First-principles data

* InCu4Dy (F-43m): DFT (r2SCAN) average QTAIM charge of Dy 1.51 e, average QTAIM charge of Cu -0.35 e, average QTAIM charge of In -0.11 e
* Sc3Rh2Ga4 (C2/m): DFT (r2SCAN) average QTAIM charge of Sc 1.55 e, average QTAIM charge of Rh -1.47 e, average QTAIM charge of Ga -0.43 e
* Al9Hf2Li (P4/mmm): DFT (r2SCAN) average QTAIM charge of Li 0.85 e, average QTAIM charge of Hf 0.69 e, average QTAIM charge of Al -0.25 e
* Mo2Mn21C6 (Fm-3m): DFT (r2SCAN) average QTAIM charge of Mo 0.26 e, average QTAIM charge of Mn 0.40 e, average QTAIM charge of C -1.49 e
* Ru2MnAs (Fm-3m): DFT (r2SCAN) average QTAIM charge of Mn 0.81 e, average QTAIM charge of Ru -0.36 e, average QTAIM charge of As -0.08 e
* HfIrZn (Cmcm): DFT (r2SCAN) average QTAIM charge of Hf 1.77 e, average QTAIM charge of Ir -1.91 e, average QTAIM charge of Zn 0.14 e
* Bi4B4O14 (P-1): DFT (r2SCAN) average QTAIM charge of Bi 2.06 e, average QTAIM charge of B 2.41 e, average QTAIM charge of O -1.28 e
* CuAl5Te8 (F-43m): r2SCAN+rVV10 average QTAIM charge of Cu 0.24 e, average QTAIM charge of Al 1.96 e, average QTAIM charge of Te -1.25 e
* NbBa4As4 (P42/nmc): r2SCAN+rVV10 average QTAIM charge of Ba 1.27 e, average QTAIM charge of Nb 1.17 e, average QTAIM charge of As -1.57 e
* Ca2Si8PoO20 (I422): DFT (r2SCAN) average QTAIM charge of Ca 1.64 e, average QTAIM charge of Si 3.35 e, average QTAIM charge of Po 2.74 e, average QTAIM charge of O -1.64 e
* Fe6CrV (Pm-3): DFT (r2SCAN) average QTAIM charge of V 0.77 e, average QTAIM charge of Cr 0.42 e, average QTAIM charge of Fe -0.20 e
* C2H14F4O5SZr (P-1): r2SCAN+rVV10 average QTAIM charge of Zr 2.85 e, average QTAIM charge of H 0.41 e, average QTAIM charge of C -0.19 e, average QTAIM charge of O -1.29 e, average QTAIM charge of S 1.24 e, average QTAIM charge of F -0.77 e
* Al2Ni6B (Fm-3m): DFT (r2SCAN) average QTAIM charge of Ni -0.59 e, average QTAIM charge of Al 1.87 e, average QTAIM charge of B -0.19 e
* Ba2SbAs (Cm): r2SCAN+rVV10 average QTAIM charge of Ba 1.26 e, average QTAIM charge of Sb -1.16 e, average QTAIM charge of As -1.35 e
* WAlO4 (Cmmm): r2SCAN+U average QTAIM charge of Al 2.60 e, average QTAIM charge of W 2.91 e, average QTAIM charge of O -1.38 e
* C8H7N3O3S (P-1): r2SCAN+rVV10 average QTAIM charge of C 0.08 e, average QTAIM charge of H 0.09 e, average QTAIM charge of O -1.30 e, average QTAIM charge of N -0.15 e, average QTAIM charge of S 3.03 e
* Sn2Rh2Sr (P4/nmm): DFT (r2SCAN) average QTAIM charge of Sr 1.42 e, average QTAIM charge of Rh -0.95 e, average QTAIM charge of Sn 0.24 e
* CuRh4Nb3 (Pmma): DFT (r2SCAN) average QTAIM charge of Nb 1.16 e, average QTAIM charge of Rh -0.86 e, average QTAIM charge of Cu -0.07 e
* ZnBi2S4 (C2/m): DFT (r2SCAN) average QTAIM charge of Bi 1.36 e, average QTAIM charge of Zn 1.01 e, average QTAIM charge of S -0.93 e
* In2KRbTe4 (I422): r2SCAN+rVV10 average QTAIM charge of Rb 0.77 e, average QTAIM charge of K 0.81 e, average QTAIM charge of In 0.83 e, average QTAIM charge of Te -0.81 e
* Zn6Cu6Sc (Immm): DFT (r2SCAN) average QTAIM charge of Sc 1.62 e, average QTAIM charge of Cu -0.29 e, average QTAIM charge of Zn 0.02 e
* WNa6N4 (P63mc): DFT (r2SCAN) average QTAIM charge of Na 0.82 e, average QTAIM charge of W 2.21 e, average QTAIM charge of N -1.78 e
* Rh2La3Si4 (C2/m): DFT (r2SCAN) average QTAIM charge of La 1.55 e, average QTAIM charge of Rh -1.37 e, average QTAIM charge of Si -0.47 e
* MnTi10Sb5 (I422): DFT (r2SCAN) average QTAIM charge of Ti 0.96 e, average QTAIM charge of Mn -1.02 e, average QTAIM charge of Sb -1.71 e
* Sr3Pt2O6 (C2/c): DFT (r2SCAN) average QTAIM charge of Sr 1.60 e, average QTAIM charge of Pt 1.08 e, average QTAIM charge of O -1.16 e
* Mg2Pd3Sn2 (R3m): DFT (r2SCAN) average QTAIM charge of Mg 1.60 e, average QTAIM charge of Pd -1.14 e, average QTAIM charge of Sn 0.11 e
* AgPt3B (R-3m): DFT (r2SCAN) average QTAIM charge of Pt -0.27 e, average QTAIM charge of Ag 0.28 e, average QTAIM charge of B 0.52 e
* ZrAgKTeSeS (P21/m): r2SCAN+rVV10 average QTAIM charge of K 0.82 e, average QTAIM charge of Ag 0.13 e, average QTAIM charge of Zr 2.02 e, average QTAIM charge of Te -0.83 e, average QTAIM charge of Se -0.91 e, average QTAIM charge of S -1.22 e
* C16H20Cl2FeMnN6O2 (P-1): r2SCAN+rVV10 average QTAIM charge of Cl -0.76 e
* V2TiSe6 (C2/m): r2SCAN+rVV10 average QTAIM charge of Ti 1.68 e, average QTAIM charge of V 1.40 e, average QTAIM charge of Se -0.75 e
* Ir2CoTi3 (P4/mmm): DFT (r2SCAN) average QTAIM charge of Ti 1.47 e, average QTAIM charge of Co -1.18 e, average QTAIM charge of Ir -1.61 e
* Mg6Cu2In (Immm): DFT (r2SCAN) average QTAIM charge of Mg 1.37 e, average QTAIM charge of Cu -2.74 e, average QTAIM charge of In -2.76 e